We ran r²SCAN+rVV10 on a surface Ti atom (bonded to 5 O, and to Cl of the adsorbate; 0.6 Å below the adsorbate-free surface's top heavy atom) beside reacted SiCl4 (split into Cl3Si (on O and Ti) and Cl (on Ti)) on bare anatase TiO2(101) (coverage 0.86 per nm²) (remark: other products may be lower) and found that its shortest Ti-O bond distance is 1.88 Å, its largest bonded Ti–O distance is 2.22 Å and its bond length between surface Ti and adsorbate Cl is 2.25 Å.